DFT results

r2SCAN meta-GGA gives an In atom (neighbours O at 2.02, 2.06, 2.07 and 2.09 Å; nearest metal In at 3.19 Å; 2.45 Å from the defect) at an O vacancy (charge +1; the missing O was bonded to 2 In and 2 Ga; nearest metals Ga at 1.8 Å, Ga at 2.1 Å, In at 2.2 Å, In at 2.5 Å and Zn at 3.3 Å) in a-InGaZnO (In:Ga:Zn = 2:3:1) (remark: a learned potential made the glass; this form is never the stable one in HSE06) a s-orbital spin population in the atom's PAW sphere of 0.006 electrons, a p component of the local spin magnetization in the PAW sphere of 0.008 electrons and a d component of the site-projected spin magnetisation (PAW sphere) of 0.004 electrons.
r2SCAN meta-GGA gives a Zn atom (neighbours O at 1.95, 1.96, 1.98 and 2.14 Å; H at 1.73 Å; nearest metal Ga at 2.88 Å; 1.73 Å from the defect) at interstitial H (charge 0; as H on metal; nearest metals Zn at 1.7 Å, In at 2.6 Å, In at 2.7 Å, Zn at 3.0 Å and Ga at 3.0 Å) in a-InGaZnO (In:Ga:Zn = 3:1:2) (remark: a learned potential made the glass; the structure isn't a minimum in HSE06; this form is never the stable one in HSE06) a s-orbital spin population in the atom's PAW sphere of -0.009 electrons, a p component of the local spin magnetization in the PAW sphere of 0.018 electrons and a d component of the site-projected spin magnetisation (PAW sphere) of 0.076 electrons.
LAK on r2SCAN geometries gives an In atom (neighbours O at 2.07, 2.15 and 2.23 Å; nearest metal Zn at 3.19 Å; 2.91 Å from the defect) with the most spin in its sphere at an O vacancy holding one H (charge 0; as H on metal; the missing O was bonded to 2 In, 1 Ga and 1 Zn; nearest metals Zn at 2.0 Å, Ga at 2.2 Å, In at 2.6 Å, In at 2.9 Å and Ga at 3.2 Å) in amorphous InGaZnO₄ with a low mass density of 4.75 g cm⁻³ (remark: a learned potential made the glass; this form is never the stable one in HSE06) a s-orbital spin population in the atom's PAW sphere of 0.224 electrons, a p component of the local spin magnetization in the PAW sphere of 0.084 electrons and a d component of the site-projected spin magnetisation (PAW sphere) of -0.006 electrons.
LAK on r2SCAN geometries gives a Ga atom (neighbours O at 1.88, 1.90, 1.90, 1.99 and 2.07 Å; nearest metal Ga at 2.91 Å; 3.92 Å from the defect) at an O vacancy (charge +1; the missing O was bonded to 3 Ga; nearest metals Ga at 1.5 Å, Ga at 1.9 Å, Ga at 2.1 Å, Ga at 3.2 Å and Ga at 3.5 Å) in a-InGaO (In:Ga = 1:5) (remark: a learned potential made the glass; this form is never the stable one in HSE06) a s-orbital spin population in the atom's PAW sphere of 0.002 electrons, a p component of the local spin magnetization in the PAW sphere of 0.001 electrons and a d component of the site-projected spin magnetisation (PAW sphere) of 0.001 electrons.
LAK on r2SCAN geometries predicts that a Zn atom (neighbours O at 1.91, 1.93, 1.96 and 2.00 Å; nearest metal Ga at 3.10 Å; 7.06 Å from the defect) at an O vacancy holding one H (charge 0; as H on metal; the missing O was bonded to 1 Ga and 3 Zn; nearest metals Zn at 1.7 Å, Zn at 2.0 Å, Ga at 2.2 Å, Zn at 2.3 Å and Ga at 3.3 Å) in amorphous Ga-Zn oxide (Ga:Zn = 1:1) (remark: a learned potential made the glass; this form is never the stable one in HSE06) has a s-orbital spin population in the atom's PAW sphere of 0.002 electrons, a p component of the local spin magnetization in the PAW sphere of 0.002 electrons and a d component of the site-projected spin magnetisation (PAW sphere) of 0.002 electrons.
r2SCAN meta-GGA predicts that an O atom (neighbours Ga at 1.84 Å (which has 3 O), Ga at 2.04 Å (4 O), Zn at 2.11 Å (5 O), In at 2.34 Å (5 O); 2.87 Å from the defect) at an O vacancy (charge +1; the missing O was bonded to 2 Ga and 1 Zn; nearest metals Ga at 1.8 Å, Ga at 1.8 Å, Zn at 2.1 Å, Ga at 2.9 Å and Zn at 3.5 Å) in a-InGaZnO (In:Ga:Zn = 1:3:2) (remark: a learned potential made the glass; this form is never the stable one in HSE06) has a s-orbital spin population in the atom's PAW sphere of 0.004 electrons and a p component of the local spin magnetization in the PAW sphere of 0.060 electrons.
r2SCAN meta-GGA gives an In atom (neighbours O at 2.06, 2.10, 2.18, 2.23, 2.32 and 2.33 Å; nearest metal Ga at 2.98 Å; 5.95 Å from the defect) at an O vacancy (charge +1; the missing O was bonded to 4 Ga; nearest metals Ga at 1.9 Å, Ga at 2.3 Å, Ga at 2.3 Å, Ga at 2.4 Å and Ga at 3.2 Å) in a-InGaO (In:Ga = 1:2) (remark: a learned potential made the glass; this form is never the stable one in HSE06) a s-orbital spin population in the atom's PAW sphere of 0.001 electrons, a p component of the local spin magnetization in the PAW sphere of 0.002 electrons and a d component of the site-projected spin magnetisation (PAW sphere) of 0.001 electrons.
LAK on r2SCAN geometries predicts that a Zn atom (neighbours O at 1.89, 1.98 and 1.98 Å; nearest metal Ga at 2.75 Å; 1.84 Å from the defect) at an O vacancy (charge +1; the missing O was bonded to 1 In, 1 Ga and 2 Zn; nearest metals Zn at 1.8 Å, Ga at 1.9 Å, In at 2.2 Å, Zn at 2.4 Å and In at 3.4 Å) in amorphous In-Ga-Zn oxide (In:Ga:Zn = 1:1:2) (remark: a learned potential made the glass; it may ionize in a larger cell; this form is never the stable one in HSE06) has a s-orbital spin population in the atom's PAW sphere of 0.010 electrons, a p component of the local spin magnetization in the PAW sphere of 0.025 electrons and a d component of the site-projected spin magnetisation (PAW sphere) of 0.018 electrons.